Compound; Symmetry; Case; Method; Remark; Result; observed
Nb2MoReSeS7; -; two-dimensional (2D) nanosheet; revPBE; doubtful; work function 5.30 eV; -
RbFeF4; P4/mmm; +1% biaxial strain in the (001) plane; PET-OMat-S (machine-learned potential); -; "strain energy per atom 1.418 meV atom⁻¹; mean biaxial stress (tension positive) 1.310 GPa"; -
TiSiO4; P21/c; -; PBEsol; -; hole eff. mass (directional harmonic avg.) 1.692 m₀; -
InGa3Al2N6; Cm; -3% biaxial strain in the (001) plane; LDA; -; "longest In bond length in the first coordination shell 2.088 Å; strain along the (001) plane normal 2.408 %"; -
ScN; P63/mmc; -1.5% biaxial strain in the (0001) plane; PET-OMat-S (machine-learned potential); -; "strain energy per atom 6.484 meV atom⁻¹; mean biaxial stress (tension positive) -5.294 GPa"; -
Pd2NiCd; Pmm2; -; PBE; -; average volume per atom 15.3 Å3/atom; -
InAlMgO4; R3m; -; LDA; -; average volume per atom 11.0 Å3/atom; -
MgSnO2; I4mm; -; SevenNet-l3i5+D3(BJ) (machine-learned potential); -; formation energy per atom -1.85 eV/atom; -
KCdI3; Pm-3m; -; r2SCAN; -; average volume per atom 42.0 Å3/atom; -
Ta2Nb2AsP3; Pmm2; +2.4% uniaxial strain along [100], other dimensions held; optB86b-vdW; -; calculated E_gap 0.00 eV; -
CdSn2GeO4; Cm; -; rev-vdW-DF2; -; formation energy per atom -1.25 eV/atom; -
In2AlAs3; P3m1; -; r2SCAN; doubtful: it includes the strain energy of another functional's geometry; formation energy per atom -0.45 eV/atom; -
SiAl7; P4/mmm; -; PBEsol; -; "crystal density 2.836 g/cm³; average nearest-neighbor distance 2.799 Å; unit-cell parameter a 5.709 Å; c 3.897 Å; mean distance d_avg of the 12 nearest atoms from the Si site 2.813 Å"; -
ordered RuGe0.25Si0.75; R3; -; PET-OMat-S (machine-learned potential); -; average volume per atom 13.6 Å3/atom; -
Sr2Pt5Cd5; Amm2; -; PBEsol; -; average volume per atom 20.5 Å3/atom; -
Ga6AlInP8; Pm; +1.6% uniaxial strain along [010]; PBE+D3(BJ); -; calculated direct gap E_g,dir 1.239 eV; -
SiP; C2/m; -; rVV10; -; bulk modulus K 37 GPa; -
GdCuInO4; I4mm; at 6 GPa; PBEsol; -; magnetic moment per atom 1.00 μ_B/atom; -
SbVSe4; -; two-dimensional (2D) nanosheet, +1.6% uniaxial strain in its plane, at right angles to a shortest lattice vector; PBEsol; -; "unit-cell parameter a 3.488 Å; b lattice parameter 6.733 Å; average nearest-neighbor distance 2.519 Å; thickness between the outermost atoms 3.079 Å; shortest Sb–X distance (X in the first shell) 2.741 Å; longest Sb bond length in the first coordination shell 2.745 Å"; -
ScYAl2N4; Pm; -; PBEsol; -; mean distance d_avg of the 4 nearest atoms from the Y site 2.183 Å; -
W2MoO9; Cmmm; -; r2SCAN; doubtful: it includes the strain energy of another functional's geometry; formation energy per atom -2.19 eV/atom; -
ZnO; F-43m; -; r²SCAN+D3(BJ); -; formation energy per atom -1.63 eV/atom; ZnO (wurtzite, P63mc): formation enthalpy = -83.2 kcal/mol
ordered PbS0.5Te0.5; R-3m; -; PBEsol; -; calculated E_gap 0.41 eV; -
ordered Hf0.5Ti0.5I4; C2; -; r2SCAN; -; calculated E_gap 1.27 eV; -